Simulation summary

tetragonal WHf2Si2 (100) (space group P4/mbm), 16.5-Å-thick slab; r2SCAN+SOC; density of electronic states g(E) within roughly 0.2 eV on either side of the Fermi level: 0.528 states/eV per atom